{"compound": "BaGa2Ge2", "space_group": "Cmcm", "method": "PET-MAD-S 1.6 (machine-learned potential)", "lowest optical phonon at the zone centre (negative if imaginary) [cm⁻¹]": 61.37}
{"compound": "Co2GaGe", "space_group": "Fm-3m", "method": "PBEsol+DMFT", "largest lasting moment of a d shell in the paramagnet [μB]": 0.351, "largest instantaneous moment of a d shell [μB]": 1.374}
{"compound": "Cd2HgSeTe2", "space_group": "P3m1", "system": "Cl replacing Se (Cl_Se) (site 1 of 2), 1 in 6", "method": "r2SCAN+D3(BJ)", "substitution energy [eV]": 0.33}
{"compound": "SnGeSe4", "space_group": "P-42c", "method": "PET-OMAD-S (machine-learned potential)", "volume [Å³ per atom]": 28.0}
{"compound": "zinc-blende mercury(II) selenide", "space_group": "F-43m", "system": "Ir replacing Hg (Ir_Hg), 1 in 16", "method": "M08-HX", "calculated widest gap near the Fermi level [eV]": 1.605, "calculated gap between filled and empty levels [eV]": 1.605, "measured": "undoped HgSe (F-43m): band gap 0.0 eV (zero-gap material)"}
{"compound": "CuSeO4", "space_group": "C2/c", "system": "Ta substituting for Se, 1 in 6", "method": "DD-r2SCANH", "net spin moment of the cell [μB]": 5, "largest spin moment on one atom [μB]": 0.805}
{"compound": "GdTlS2", "space_group": "R-3m", "system": "P replacing S (P_S), 12.5% P", "method": "DFT-HSE06", "remark": "doubtful", "net spin moment of the cell [μB]": 27.5, "largest spin moment on one atom [μB]": 6.866}
{"compound": "TlPtAsO6", "space_group": "P312", "method": "DFT-HSE06", "calculated band gap [eV]": 1.72}
{"compound": "Sr4HgPb2", "space_group": "R-3m", "method": "DFT-PBEsol", "remark": "doubtful: the gap is so narrow that the bands may be crossed or inverted", "calculated smallest direct gap [eV]": 0.286}
{"compound": "3R-YCuO2", "system": "Bi replacing Cu (Bi_Cu), 1 in 13", "method": "MGGAC", "net spin moment of the cell [μB]": 2.01, "largest spin moment on one atom [μB]": 0.605}
{"compound": "Hf3Ta4NbC8", "space_group": "Cm", "system": "O replacing C (O_C) (site 2 of 8), 1 in 24", "method": "DFT (LDA)", "remark": "doubtful: it includes the strain energy of another functional's geometry", "substitution energy [eV]": -4.25}
{"compound": "Ta2Nb2CrN5", "space_group": "I4mm", "system": "(110) surface plane, 6.5 Å film", "method": "DFT-HSE06", "remark": "not the ground state", "magnetic moment [μB per atom]": 0.30}
{"compound": "Pt3S2Se2Te2", "space_group": "P3m1", "system": "neutral vacant Se site (Va_Se) (site 2 of 2), 36-atom cell", "method": "r2SCAN+rVV10", "mean outward shift of the defect site's first shell of neighbours [Å]": -0.024, "largest shift of a host atom [Å]": 0.146}
{"compound": "ScPd4Au", "space_group": "Cmmm", "method": "PET-OMAD-S (machine-learned potential)", "formation energy [eV per atom]": -0.60}
{"compound": "Cd2Zn2S3Se", "space_group": "Fmm2", "system": "As replacing S (As_S) (site 2 of 2), 1 in 12", "method": "MACE-MPA-0+D3(BJ) (machine-learned potential)", "substitution energy [eV]": 1.81}
{"compound": "Hf4AlP", "space_group": "I422", "system": "(100) surface plane, 9.8 Å film", "method": "DFT-HSE06", "density of states within about 0.2 eV of the Fermi level [states/eV per atom]": 0.412}